Simulation summary

Crystal, Symmetry, System, Functional, Remark, Result
ScAu2Zn(110) slab, Fm-3m, 6.9 Å film, r2SCAN+D3(BJ)-ATM, -, calculated band gap 0.00 eV
NaCu4Se3S, P3m1, -, r²SCAN, -, density of states within about 0.4 eV of the Fermi level 0.282 states/eV per atom
Pd2InF8, C2/m, "O_{F} center (site 3 of 3), 1 in 24", r²SCAN, "doubtful: the average over energy may be far from the value at the Fermi level itself, and can even change the other way", density of states within about 0.4 eV of the Fermi level 0.277 states/eV per atom
Nb2Ni7, C2/m, -, GGA-PBEsol, -, volume 11.8 Å³/atom
ordered Ga0.5Al0.5P, R-3m, -, r2SCAN+D4, -, volume 20.5 Å³/atom
Cs2NaMnH6(11-20) slab, P-3m1, 6.2 Å film, GGA-PBEsol, -, net moment 0.20 μB/atom
Ga7P2As2Sb3, Cm, "Sb_{P}^{0} center (site 2 of 2), 28-atom cell, from the pure elements", SCAN+rVV10, doubtful: it includes the strain energy of another functional's geometry, defect formation energy 0.54 eV
MnZnCr4S8, F-43m, "Zn_{Cr}^{0} center, 28-atom cell, from the pure elements", rMS-RPBEl, doubtful: it includes the strain energy of another functional's geometry, defect formation energy 2.01 eV
TiWN, I4_1md, -, rev-vdW-DF2, doubtful: it includes the strain energy of another functional's geometry, energy of formation -0.93 eV/atom
Sr2H3NO6, P-62m, "Si_{N} center, 25% Si", DFT-LDA, -, net spin moment of the cell 1 μB; largest spin moment on one atom 0.078 μB
Sb4Te3, C2/m, "Sn_{Sb} center (site 4 of 4), 1 in 24", rVV10, -, calculated gap between filled and empty levels 0.000 eV
Hf3Zr2S8Te2, -, sheet, HISS, -, electron affinity 4.90 eV
ScI3 (scandium iodide), R-3, "2D slab, 1 layer", MACE-MPA-0+D3(BJ) (machine-learned potential), -, cleavage energy 0.24 J/m2
Ti5Co4Pd, P4/mmm, "V_{Ti}^{0} center (site 3 of 3), 40-atom cell", r²SCAN, -, density of states within about 0.4 eV of the Fermi level 0.730 states/eV per atom; spin polarisation near the Fermi level 38.25 %; largest spin moment on one atom 1.274 μB
Ti2Mo2CN3, P3m1, -, DFT-LDA, -, density of states within about 0.4 eV of the Fermi level 0.447 states/eV per atom; largest spin moment on one atom 0.000 μB
Sc6RuGa2, P-62m, "(10-10) surface, 6.6 Å film", r2SCAN+SOC, doubtful: it includes the strain energy of another functional's geometry, surface energy 1.39 J/m2
LiVF6, C2/m, "O substituting for F (site 2 of 2), 2.78% O", AM05, -, net spin moment of the cell 1 μB; largest spin moment on one atom 0.866 μB
Sc2MoCr, P4mm, -, BEEF-vdW, -, density of states within about 0.4 eV of the Fermi level 1.044 states/eV per atom
HgAlSCl(11-20) slab, P3m1, 5.4 Å film, HSE, -, mean distance to the nearest neighbour 2.415 Å; distance between the film's outermost nuclei 6.338 Å; shortest distance between two atoms 2.084 Å
Y2Zn3Ge, Fmmm, "Ne_{i}^{0} center, 36-atom cell, from the pure elements", GGA-PBEsol, -, defect formation energy 2.88 eV
perovskite samarium scandate(100) slab, -, 5.7 Å film, HISS, -, largest spin moment on one atom 4.869 μB
Li2BaSrSb2, P-3m1, -, r²SCAN, -, energy of formation -1.14 eV/atom
ordered Sn0.25Si0.75Se2, C2, -, GLLB-SC, -, hole mass (harmonic mean over directions) 0.729 m_e
FeCoNi3, P3m1, "Ru substituting for Co (next to 6 Co, 3 Fe and 3 Ni), 25% Ru", r²SCAN, "doubtful: the cells may be in different spin or electronic states, so their differences needn't come from the stated change", density of states within about 0.4 eV of the Fermi level 0.985 states/eV per atom; spin polarisation near the Fermi level -57.56 %; net spin moment of the cell 23.28 μB